compound, symmetry, system, functional, remark, density of states within about 0.4 eV of the Fermi level [states/eV per atom]
Ag7Al, "C2/m, #12", "neutral Al-on-Ag antisite defect (next to 12 Ag), periodic cell with 32 atoms", HSE, -, 0.253
Mg3Pt2Au, "P4/mmm, #123", "neutral Au vacancy, periodic cell with 54 atoms", HSE, doubtful, 0.209